Relaxed structures from a DFT study of Cr on Si's site at the Si core of the 90° Shockley partial in SiC (F-43m)

They can include metastable forms and reference structures, such as a clean host or a free molecule. Learned potentials proposed many of the starting structures, and made any amorphous part.

The defect in the dipole's cell (C288CrSi287, charge +1, net moment 3 μB), relaxed in r2SCAN:
576
Lattice="15.0888 -15.1411 0.0158 16.9147 15.1411 -0.0209 0 0 12.3218" pbc="T T T"
C 12.055 -10.418 0.011
Si 13.836 -9.78 0.01
C 8.443 -7.885 0.017
C 13.824 -7.885 0.007
Si 15.608 -7.254 0.006
Si 10.242 -7.248 0.006
C 15.645 -5.364 0.004
C 20.928 -5.377 0.006
Si 22.702 -4.783 0.022
Si 6.62 -4.685 0.011
Si 17.432 -4.733 0.002
C 22.755 -2.898 0.022
C 27.85 -2.918 0.006
C 6.571 -2.771 0.005
Si 2.887 -2.195 0.009
Si 14.027 -2.206 -0.001
C 2.632 -0.306 0.024
C 14.262 -0.317 0
Si 0.817 0.324 -0.001
Si 10.876 0.466 0.012
C 16.26 2.21 -0.005
C 27.27 2.156 0.005
Si 29.045 2.827 -0.007
Si 12.78 2.874 -0.005
C 12.837 4.741 0.002
C 18.147 4.734 -0.001
C 23.547 4.681 0.028
Si 25.351 5.327 0.004
Si 9.34 5.385 -0.009
Si 14.613 5.366 0
Si 19.947 5.356 0.003
C 9.34 7.239 -0.001
C 14.628 7.246 0.004
C 19.969 7.257 0.001
Si 11.103 7.851 0.019
Si 16.397 7.884 -0.002
Si 21.761 7.891 0.006
C 11.084 9.713 0.046
C 16.366 9.772 -0.005
C 21.746 9.801 -0.004
Si 12.83 10.354 0.004
Si 18.132 10.408 -0.008
C 18.043 12.3 -0.016
Si 14.475 12.906 -0.018
Si 23.542 2.755 0.064
Si 24.526 -2.323 0.169
C 25.059 -0.5 0.606
C 26.594 -0.495 1.315
C 13.056 -12.937 1.546
Si 14.816 -12.295 1.549
C 14.74 -10.407 1.549
C 20.03 -10.356 1.536
Si 16.505 -9.768 1.548
C 11.131 -7.892 1.548
C 16.492 -7.883 1.545
C 21.775 -7.876 1.541
Si 12.93 -7.258 1.548
Si 18.261 -7.246 1.545
C 12.966 -5.355 1.547
C 18.292 -5.366 1.542
C 7.553 -5.302 1.549
Si 9.368 -4.679 1.521
Si 14.772 -4.733 1.544
Si 20.067 -4.749 1.545
C 20.149 -2.866 1.538
C 14.875 -2.839 1.542
C 9.41 -2.749 1.48
Si 11.301 -2.175 1.521
Si 16.693 -2.206 1.535
C 22.17 -0.38 1.487
C 11.591 -0.288 1.527
C 16.923 -0.319 1.52
Si 13.435 0.339 1.529
Si 18.754 0.312 1.495
Si 30.179 0.311 1.51
Si 3.479 0.358 1.548
C 3.264 2.236 1.533
C 13.609 2.217 1.533
C 18.951 2.2 1.525
C 8.404 2.353 1.529
Si 15.405 2.848 1.534
Si 20.79 2.804 1.531
Si 4.978 2.924 1.524
Si 10.15 2.905 1.549
C 15.481 4.733 1.539
C 20.842 4.709 1.541
C 26.244 4.663 1.539
C 10.208 4.769 1.539
Si 6.697 5.411 1.516
Si 11.974 5.37 1.547
Si 17.267 5.367 1.538
C 17.288 7.258 1.539
C 22.667 7.251 1.549
Si 13.744 7.869 1.546
Si 19.072 7.891 1.539
C 13.716 9.746 1.547
C 19.048 9.79 1.535
Si 15.466 10.393 1.535
Si 20.83 10.431 1.535
C 15.378 12.28 1.522
Si 17.117 12.93 1.522
C 16.9 14.822 1.516
Si 11.131 -9.809 1.552
Si 23.547 -7.29 1.55
Si 7.545 -7.238 1.559
C 23.544 -5.444 1.558
Si 25.294 -4.837 1.624
C 3.844 -2.806 1.553
Si 21.925 -2.27 1.552
Si 26.969 -2.33 1.554
Si 5.633 -2.152 1.562
C 5.37 -0.251 1.579
Si 26.269 2.724 1.551
Si 22.652 5.326 1.566
C 11.984 7.235 1.556
C 25.266 -2.995 1.714
Cr 8.11 0.382 1.651
C 24.383 2.106 1.655
Si 23.92 0.232 1.867
C 29.286 -0.337 3.01
Si 21.338 0.269 3.015
Si 27.405 0.263 2.962
C 15.719 -12.926 3.088
Si 17.463 -12.279 3.094
C 12.052 -10.426 3.089
C 17.396 -10.398 3.088
Si 13.834 -9.784 3.087
Si 19.147 -9.75 3.086
C 8.442 -7.889 3.097
C 13.824 -7.889 3.086
C 19.131 -7.882 3.085
Si 15.608 -7.256 3.085
Si 20.895 -7.266 3.083
Si 10.238 -7.242 3.087
C 15.646 -5.366 3.082
C 20.904 -5.411 3.085
C 10.259 -5.315 3.079
Si 22.671 -4.842 3.091
Si 6.656 -4.654 3.096
Si 12.08 -4.709 3.084
Si 17.432 -4.733 3.081
C 22.677 -3.017 3.088
C 27.854 -2.903 3.101
C 12.155 -2.803 3.084
C 17.533 -2.846 3.076
C 6.655 -2.68 3.097
Si 2.88 -2.197 3.087
Si 8.607 -2.152 3.08
Si 14.013 -2.198 3.08
Si 19.325 -2.221 3.074
C 2.649 -0.303 3.08
C 9.143 -0.345 3.146
C 14.242 -0.31 3.079
C 19.541 -0.334 3.051
Si 0.832 0.326 3.067
Si 16.079 0.325 3.066
Si 10.835 0.363 3.103
C 11.001 2.238 3.076
C 16.266 2.211 3.069
C 21.653 2.157 3.094
C 27.245 2.161 3.064
C 5.813 2.37 3.086
Si 18.076 2.841 3.068
Si 29.034 2.816 3.06
Si 12.775 2.858 3.082
Si 7.563 2.985 3.051
C 12.839 4.734 3.084
C 18.151 4.734 3.075
C 23.544 4.679 3.128
C 7.568 4.829 3.068
Si 25.351 5.322 3.086
Si 9.338 5.402 3.075
Si 14.612 5.363 3.082
Si 19.952 5.356 3.08
C 14.628 7.244 3.084
C 9.339 7.254 3.082
C 19.975 7.263 3.079
Si 11.107 7.848 3.101
Si 16.396 7.883 3.08
Si 21.771 7.9 3.085
C 11.094 9.699 3.128
C 16.365 9.771 3.075
C 21.766 9.827 3.076
Si 12.83 10.358 3.093
Si 18.13 10.407 3.073
C 18.039 12.299 3.063
Si 14.471 12.916 3.054
Si 6.009 0.535 3.175
Si 23.531 2.755 3.184
Si 24.359 -2.347 3.266
C 23.844 -0.513 3.73
C 22.303 -0.5 4.402
Si 8.193 0.523 4.389
C 26.738 -0.381 4.547
C 13.041 -12.94 4.621
Si 14.809 -12.301 4.627
C 14.735 -10.411 4.628
C 20.025 -10.352 4.639
Si 11.15 -9.788 4.63
Si 16.502 -9.771 4.629
C 11.142 -7.881 4.625
C 16.488 -7.886 4.626
C 21.774 -7.865 4.628
Si 12.936 -7.253 4.624
Si 23.546 -7.277 4.638
Si 7.544 -7.243 4.638
Si 18.257 -7.249 4.624
C 12.972 -5.354 4.618
C 18.287 -5.371 4.623
C 23.546 -5.425 4.644
C 7.552 -5.311 4.636
Si 20.061 -4.761 4.622
Si 9.371 -4.691 4.639
Si 14.775 -4.73 4.62
C 20.135 -2.889 4.618
C 3.821 -2.826 4.623
C 14.88 -2.839 4.614
Si 21.907 -2.326 4.609
Si 26.964 -2.272 4.631
Si 5.592 -2.154 4.628
Si 16.694 -2.203 4.614
C 16.919 -0.317 4.605
Si 3.44 0.347 4.636
Si 13.435 0.338 4.643
Si 18.732 0.317 4.594
Si 30.159 0.308 4.568
C 3.253 2.235 4.625
C 13.631 2.22 4.617
C 18.939 2.206 4.611
C 8.427 2.34 4.589
Si 15.417 2.849 4.614
Si 20.77 2.819 4.618
Si 26.34 2.804 4.637
Si 4.968 2.927 4.636
Si 10.192 2.918 4.612
C 15.489 4.735 4.619
C 20.835 4.719 4.625
C 26.279 4.708 4.622
C 10.211 4.776 4.613
Si 22.644 5.336 4.648
Si 6.69 5.423 4.61
Si 11.982 5.376 4.627
Si 17.272 5.366 4.617
C 11.987 7.238 4.638
C 17.289 7.257 4.619
C 22.663 7.255 4.63
Si 13.749 7.869 4.626
Si 19.071 7.886 4.619
C 13.72 9.743 4.627
C 19.042 9.783 4.613
Si 15.467 10.397 4.614
Si 20.821 10.421 4.615
C 15.378 12.287 4.601
Si 17.119 12.932 4.6
C 16.902 14.824 4.581
Si 25.303 -4.824 4.683
C 25.281 -2.973 4.739
C 9.413 -2.772 4.657
Si 11.303 -2.157 4.652
C 5.221 -0.272 4.658
C 11.604 -0.271 4.681
C 24.557 2.14 4.74
Si 24.99 0.258 4.953
C 7.792 -0.292 6.019
Si 21.509 0.261 6.045
Si 8.323 -2.157 6.117
Si 19.335 -2.217 6.149
C 19.625 -0.335 6.097
C 29.37 -0.34 6.125
Si 16.093 0.324 6.146
Si 27.572 0.262 6.08
C 21.685 2.158 6.135
Si 7.577 2.956 6.13
C 7.572 4.805 6.14
C 18.041 12.301 6.145
Si 14.477 12.908 6.142
C 15.71 -12.927 6.17
Si 17.454 -12.28 6.175
C 12.056 -10.419 6.171
C 17.393 -10.395 6.17
Si 13.836 -9.781 6.17
Si 19.142 -9.732 6.169
C 8.444 -7.888 6.179
C 13.824 -7.885 6.166
C 19.135 -7.861 6.166
Si 10.245 -7.254 6.169
Si 15.608 -7.253 6.166
Si 20.903 -7.241 6.166
C 15.645 -5.362 6.162
C 20.926 -5.372 6.168
C 10.279 -5.345 6.16
Si 22.701 -4.781 6.183
Si 6.603 -4.704 6.174
Si 12.094 -4.724 6.161
Si 17.432 -4.73 6.161
C 22.755 -2.897 6.183
C 27.851 -2.916 6.167
C 6.529 -2.809 6.171
C 12.201 -2.83 6.156
C 17.536 -2.841 6.156
Si 2.885 -2.197 6.172
Si 14.037 -2.199 6.158
C 2.643 -0.306 6.183
C 14.3 -0.315 6.154
Si 0.823 0.324 6.159
Si 6.042 0.373 6.198
C 16.273 2.212 6.155
C 27.27 2.156 6.165
C 5.867 2.265 6.156
C 11.071 2.351 6.155
Si 18.076 2.844 6.152
Si 23.542 2.754 6.225
Si 29.046 2.826 6.154
Si 12.824 2.903 6.158
C 18.15 4.734 6.159
C 23.547 4.68 6.189
C 12.865 4.767 6.165
Si 25.351 5.325 6.166
Si 9.34 5.398 6.152
Si 14.629 5.381 6.162
Si 19.947 5.354 6.164
C 9.339 7.248 6.159
C 14.637 7.257 6.165
C 19.966 7.253 6.162
Si 11.105 7.856 6.18
Si 16.402 7.89 6.16
Si 21.756 7.884 6.167
C 11.084 9.718 6.208
C 16.368 9.777 6.156
C 21.734 9.787 6.158
Si 12.831 10.357 6.165
Si 18.132 10.41 6.153
Si 24.526 -2.322 6.33
Si 10.922 0.504 6.274
C 25.059 -0.499 6.767
Si 8.818 0.516 7.329
C 26.595 -0.494 7.476
C 9.418 -2.743 7.618
C 22.168 -0.379 7.647
C 8.446 2.326 7.639
C 13.056 -12.937 7.707
Si 14.815 -12.296 7.712
C 14.739 -10.407 7.71
C 20.026 -10.359 7.696
Si 11.132 -9.811 7.714
Si 16.503 -9.768 7.71
C 11.133 -7.896 7.71
C 16.49 -7.882 7.707
C 21.773 -7.87 7.702
Si 12.932 -7.26 7.708
Si 23.545 -7.286 7.712
Si 7.546 -7.238 7.72
Si 18.259 -7.244 7.706
C 12.971 -5.359 7.705
C 18.291 -5.363 7.703
C 23.543 -5.441 7.72
C 7.554 -5.302 7.709
Si 9.373 -4.675 7.673
Si 14.775 -4.732 7.704
Si 20.066 -4.746 7.707
C 20.148 -2.863 7.699
C 3.832 -2.815 7.717
C 14.882 -2.838 7.703
Si 21.924 -2.269 7.713
Si 26.969 -2.329 7.715
Si 11.344 -2.159 7.678
Si 16.698 -2.203 7.696
Si 5.613 -2.147 7.731
C 11.761 -0.302 7.723
C 16.934 -0.316 7.682
Si 3.483 0.348 7.728
Si 13.505 0.329 7.704
Si 18.759 0.313 7.656
Si 30.183 0.311 7.671
C 3.258 2.231 7.696
C 13.644 2.22 7.698
C 18.954 2.201 7.687
Si 26.269 2.724 7.712
Si 20.791 2.805 7.693
Si 4.973 2.915 7.684
Si 15.423 2.852 7.697
Si 10.198 2.955 7.684
C 15.492 4.738 7.701
C 20.843 4.71 7.703
C 26.244 4.662 7.7
C 10.217 4.801 7.7
Si 22.652 5.326 7.728
Si 6.689 5.418 7.676
Si 11.988 5.386 7.703
Si 17.273 5.37 7.7
C 11.989 7.246 7.716
C 17.291 7.26 7.701
C 22.668 7.251 7.71
Si 13.749 7.876 7.707
Si 19.072 7.89 7.7
C 13.718 9.751 7.709
C 19.045 9.787 7.696
Si 15.467 10.396 7.697
Si 20.824 10.428 7.697
C 15.379 12.282 7.684
Si 17.119 12.93 7.684
C 16.906 14.822 7.678
Si 25.294 -4.835 7.786
C 5.328 -0.258 7.778
C 24.382 2.107 7.816
C 25.266 -2.993 7.875
Si 23.919 0.232 8.028
C 9.116 -0.281 9.024
Si 27.406 0.263 9.123
C 17.394 -10.399 9.25
Si 13.834 -9.785 9.249
Si 19.145 -9.749 9.244
C 13.824 -7.889 9.248
C 19.13 -7.88 9.245
Si 15.608 -7.256 9.246
Si 20.894 -7.265 9.245
Si 10.24 -7.242 9.245
C 15.646 -5.365 9.244
C 20.903 -5.41 9.247
C 10.264 -5.314 9.232
Si 12.086 -4.715 9.242
Si 17.432 -4.732 9.243
C 22.677 -3.017 9.249
C 12.173 -2.815 9.244
C 17.533 -2.844 9.239
Si 14.029 -2.197 9.243
Si 19.325 -2.22 9.237
Si 8.612 -2.11 9.185
C 19.541 -0.332 9.216
C 29.286 -0.337 9.17
Si 0.833 0.325 9.236
Si 10.875 0.347 9.212
Si 16.104 0.325 9.24
Si 21.338 0.27 9.178
C 11.01 2.237 9.215
C 16.275 2.212 9.238
C 27.245 2.161 9.225
C 5.819 2.357 9.23
Si 18.081 2.842 9.233
Si 29.034 2.816 9.222
Si 12.783 2.858 9.229
Si 7.567 2.967 9.179
C 12.842 4.735 9.241
C 18.154 4.736 9.238
C 7.574 4.815 9.206
Si 25.352 5.323 9.248
Si 9.338 5.408 9.233
Si 14.616 5.365 9.24
Si 19.954 5.358 9.242
C 14.629 7.245 9.244
C 9.338 7.257 9.244
C 19.977 7.265 9.24
Si 16.397 7.883 9.24
Si 21.773 7.903 9.246
C 16.365 9.771 9.237
C 21.769 9.83 9.236
Si 18.13 10.407 9.234
C 18.037 12.298 9.226
Si 14.471 12.916 9.216
C 15.718 -12.926 9.251
Si 17.462 -12.282 9.254
C 12.052 -10.426 9.251
C 8.443 -7.888 9.258
Si 22.67 -4.842 9.253
Si 6.659 -4.643 9.253
C 27.854 -2.903 9.262
C 6.66 -2.669 9.251
Si 2.879 -2.198 9.251
C 2.644 -0.305 9.256
C 14.293 -0.312 9.26
C 21.654 2.158 9.256
Si 23.531 2.756 9.346
C 23.544 4.68 9.289
Si 11.108 7.85 9.262
C 11.093 9.701 9.29
Si 12.83 10.359 9.254
Si 24.358 -2.347 9.428
Si 6.04 0.511 9.357
C 23.844 -0.513 9.891
Si 8.16 0.527 10.37
C 22.303 -0.5 10.564
C 26.737 -0.381 10.707
Si 30.157 0.308 10.731
C 8.418 2.339 10.704
Si 10.165 2.909 10.738
C 16.897 14.823 10.744
C 13.041 -12.94 10.784
Si 14.809 -12.3 10.789
C 14.735 -10.41 10.791
C 20.028 -10.352 10.792
Si 11.15 -9.786 10.791
Si 16.502 -9.771 10.789
C 11.141 -7.878 10.786
C 16.488 -7.886 10.787
C 21.777 -7.874 10.785
Si 12.936 -7.253 10.786
Si 23.547 -7.28 10.8
Si 7.545 -7.237 10.798
Si 18.257 -7.25 10.785
C 12.972 -5.355 10.782
C 18.287 -5.372 10.784
C 23.546 -5.427 10.806
C 7.557 -5.301 10.793
Si 20.061 -4.762 10.784
Si 25.303 -4.825 10.844
Si 9.375 -4.679 10.782
Si 14.776 -4.732 10.783
C 20.135 -2.889 10.781
C 3.831 -2.822 10.786
C 9.428 -2.755 10.772
C 14.882 -2.841 10.782
Si 21.907 -2.327 10.771
Si 26.963 -2.273 10.792
Si 11.306 -2.183 10.792
Si 16.696 -2.204 10.78
Si 5.606 -2.145 10.79
C 5.225 -0.275 10.845
C 11.574 -0.292 10.809
C 16.926 -0.318 10.781
Si 3.445 0.345 10.81
Si 13.444 0.339 10.79
Si 18.736 0.317 10.763
C 3.259 2.233 10.784
C 13.613 2.217 10.78
C 18.94 2.206 10.777
Si 15.411 2.848 10.776
Si 20.771 2.82 10.781
Si 26.34 2.804 10.798
Si 4.974 2.929 10.774
C 15.483 4.733 10.781
C 20.836 4.721 10.787
C 26.279 4.708 10.783
C 10.209 4.767 10.768
Si 22.646 5.339 10.81
Si 6.697 5.409 10.761
Si 11.975 5.37 10.781
Si 17.269 5.365 10.779
C 11.985 7.233 10.798
C 17.289 7.256 10.78
C 22.665 7.259 10.791
Si 13.746 7.866 10.786
Si 19.071 7.888 10.78
C 13.719 9.74 10.788
C 19.045 9.784 10.774
Si 15.465 10.395 10.776
Si 20.825 10.425 10.774
C 15.376 12.285 10.763
Si 17.117 12.931 10.762
C 25.281 -2.974 10.9
C 24.557 2.141 10.902
Si 24.99 0.258 11.114
C 8.144 -0.253 12.073
Si 21.511 0.26 12.207
Si 27.57 0.262 12.241
C 15.714 -12.926 12.331
Si 17.458 -12.278 12.332
C 17.396 -10.394 12.33
Si 19.146 -9.734 12.326
C 19.137 -7.864 12.326
Si 20.906 -7.248 12.325
C 10.273 -5.333 12.317
Si 12.091 -4.724 12.323
C 12.186 -2.827 12.321
C 17.536 -2.844 12.32
Si 19.336 -2.219 12.312
Si 8.396 -2.138 12.26
C 19.628 -0.336 12.262
C 29.366 -0.341 12.286
Si 16.078 0.322 12.312
Si 6.081 0.428 12.313
C 21.686 2.158 12.297
C 5.864 2.288 12.304
C 10.983 2.285 12.308
Si 18.071 2.843 12.314
Si 7.593 2.933 12.287
C 7.576 4.793 12.296
